Formula, Space group, System, Functional, V/N [Å3/atom]
tetragonal Cd₂SeTe, "P4̄m2, tetragonal", "biaxial ε∥ = -1.5%, (001) plane", CHGNet 0.3.0 (machine-learned potential), 33